Simulation summary

formula	symmetry	case	theory	remark	result	measured
Sr2FeO4	-	(001) film, about 12 Å thick (on the ordered crystal's own axes), with Pb for the outermost Sr	DFT-PBE	-	work function φ 3.6 eV	-
In4Ga2Se3S3	Cm	-	PBE+D3(BJ)	-	harmonic mean of the directional hole effective masses 0.368 mₑ	-
costibite CoSbS	Pmn21	(010) surface, 9.6 Å film	DFT-PBE	doubtful	electronic DOS in a window of about ±0.2 eV centered on the Fermi energy 0.358 states/eV per atom	-
ordered HgSe0.75Te0.25	P3m1	substitutional Ag impurity at the Hg site (AgHg) (site 1 of 4), on 1 of 16 sublattice sites	DFT-PBEsol	doubtful: the moment doesn't fit the electron count, so bands are partly filled on this k-mesh	net magnetic moment of the simulation cell (spin only) 0.563 μ_B; largest local magnetic moment (spin contribution) 0.059 μ_B	-
Li4Ag2InBi	R3m	-	DFT-PBEsol	-	electronic DOS in a window of about ±0.2 eV centered on the Fermi energy 0.254 states/eV per atom; arithmetic mean of the Voigt and Reuss shear moduli 19.20 GPa; modulus of elasticity (Hill average) 50.87 GPa; c11 89.23 GPa; c12 34.43 GPa; c13 21.74 GPa	-
SnSiGeO6	P1	-	DFT-PBE	-	arithmetic mean of the Voigt and Reuss shear moduli 20.13 GPa; modulus of elasticity (Hill average) 49.41 GPa; highest zone-center phonon frequency of the computed cell 969.3 1/cm; excess enthalpy over a mechanical mixture of C2 SnSi2O6 and C2 SnGe2O6 5.128 meV atom⁻¹; Poisson's ratio νH in the Hill approximation 0.227; polycrystalline longitudinal sound velocity 3.862 km s⁻¹	-
Sr2Mg3InAg2	I4mm	-	MACE-MPA-0 (machine-learned potential)	-	atomic volume 27 Å^3/atom	-
TaSnSe4	P2/m	sheet, 1 layer	PET-OMAD-S (machine-learned potential)	doubtful: it includes the strain energy of another functional's geometry	formation energy -0.5 eV per atom	-
Zn3SSe2	Cmc21	-	DFT-r2SCAN	-	atomic volume 22 Å^3/atom	-
CoNiGeSi	P21/m	(001) surface, 5.8 Å film	DFT-PBEsol	-	calculated band gap 0.0 eV	-
La2Zn	I4/mcm	-	TPSS	-	electronic DOS in a window of about ±0.4 eV centered on the Fermi energy 1.182 states/eV per atom	-
HfNbCN(11-20) surface	R3m	7.9 Å thin film	DFT (LDA)	-	average distance from each atom to its closest neighbor 2.104 Å; film thickness t from the outermost nuclear positions 6.292 Å; smallest interatomic separation 2.053 Å	-
Ga4Bi3Sb	I4mm	S substituting for Bi (site 2 of 2), 1 in 12	DFT-PBE	-	electronic DOS in a window of about ±0.4 eV centered on the Fermi energy 0.327 states/eV per atom	-
rock-salt YN	Fm-3m	(110) surface, 8.6 Å film	DFT-PBE	-	calculated band gap 0.0 eV	bulk YN (Fm-3m): band gap = 1.5 eV
tetragonal YC2	I4/mmm	-	DFT-PBEsol	-	electronic DOS in a window of about ±0.4 eV centered on the Fermi energy 0.262 states/eV per atom	-
β-LiPb(110) surface	-	22.7 Å thin film	DFT-PBE	-	average distance from each atom to its closest neighbor 3.053 Å; film thickness t from the outermost nuclear positions 20.18 Å; smallest interatomic separation 3.006 Å	-